DFT results

compound, symmetry, method, alloy formation enthalpy from the F-43m parent compounds BeSe and BeS [meV per atom]
cubic ordered BeSe0.75S0.25, P-43m, optB88-vdW, 12.91